{"formula": "Ti₂MoHfSi₄", "sg": "Pm", "xc": "DFT (PBEsol)", "lowest optical phonon at the zone centre (negative if imaginary) [cm⁻¹]": 135.3}
{"formula": "Al₂SSe₂", "sg": "Imm2", "xc": "r2SCAN meta-GGA", "lowest optical phonon at the zone centre (negative if imaginary) [cm⁻¹]": 95.35, "mean lattice thermal conductivity at 300 K [W/(m K)]": 12.99, "mean lattice thermal conductivity at 300 K with a single isotope of each element [W/(m K)]": 13.58}
{"formula": "BaAs₃", "sg": "C2/m", "case": "(001) biaxial strain, ε_∥ = +1.6%, ε_⊥ = 0", "xc": "r2SCAN meta-GGA", "lowest optical phonon at the zone centre (negative if imaginary) [cm⁻¹]": 45.00}
{"formula": "ZrNiO₃", "sg": "R-3", "case": "(10-10) biaxial strain, ε_∥ = +1.5%, ε_⊥ = 0", "xc": "DFT (PBEsol)", "lowest optical phonon at the zone centre (negative if imaginary) [cm⁻¹]": 157.8}
{"formula": "Ga₂PtRhTi₂", "sg": "P-6m2", "case": "biaxially strained by +0.8% in the (0001) plane", "xc": "r2SCAN meta-GGA", "lowest optical phonon at the zone centre (negative if imaginary) [cm⁻¹]": 52.44}
{"formula": "BiMgIn", "sg": "F-43m", "case": "under an applied pressure of 3 GPa", "xc": "HSE03", "lowest optical phonon at the zone centre (negative if imaginary) [cm⁻¹]": 104.2}
{"formula": "NiTa₃", "sg": "P4/mmm", "xc": "HSE06 hybrid DFT", "lowest optical phonon at the zone centre (negative if imaginary) [cm⁻¹]": 83.10}
{"formula": "β-gallium(II) sulfide", "case": "uniaxially strained by +3% along [11-20]", "xc": "rVV10", "lowest optical phonon at the zone centre (negative if imaginary) [cm⁻¹]": 22.74}
{"formula": "Ga₂B₅As₂Sb₅", "sg": "R3m", "xc": "MACE-MPA-0 (machine-learned potential)", "remark": "doubtful: it relaxed to a cell whose proportions differ from the given one's by over 8%", "lowest optical phonon at the zone centre (negative if imaginary) [cm⁻¹]": 25.00}
{"formula": "SiAs (silicon arsenide)", "sg": "I4mm", "xc": "DFT-LDA", "lowest optical phonon at the zone centre (negative if imaginary) [cm⁻¹]": 232.2}
{"formula": "TaNO", "sg": "I4₁md", "xc": "DFT (PBEsol)", "lowest optical phonon at the zone centre (negative if imaginary) [cm⁻¹]": 98.43, "mean lattice thermal conductivity at 300 K [W/(m K)]": 12.77, "lattice thermal conductivity across the c axis at 300 K [W/(m K)]": 15.93, "lattice thermal conductivity along the c axis at 300 K [W/(m K)]": 6.430, "mean lattice thermal conductivity at 300 K with a single isotope of each element [W/(m K)]": 12.77}
{"formula": "CdBaB₂O₅", "sg": "C2", "xc": "SevenNet-0 (machine-learned potential)", "lowest optical phonon at the zone centre (negative if imaginary) [cm⁻¹]": 59.35}
{"formula": "InLu₂S", "sg": "R-3m", "xc": "PET-OMat-S (machine-learned potential)", "lowest optical phonon at the zone centre (negative if imaginary) [cm⁻¹]": 81.78}
{"formula": "AgPF₄", "sg": "P4/mmm", "xc": "DFT (PBEsol)", "lowest optical phonon at the zone centre (negative if imaginary) [cm⁻¹]": -419.8, "mean electronic relative permittivity": 4.303, "long-wavelength refractive index (mean over directions)": 2.074}
{"formula": "L12 Ir₃Ti", "xc": "PET-OMAD-S (machine-learned potential)", "lowest optical phonon at the zone centre (negative if imaginary) [cm⁻¹]": 130.9}
{"formula": "Al₂Ga₂As₃Sb", "sg": "C2", "case": "biaxially strained by -2% in the (001) plane", "xc": "GFN1-xTB (tight binding)", "lowest optical phonon at the zone centre (negative if imaginary) [cm⁻¹]": 35.97}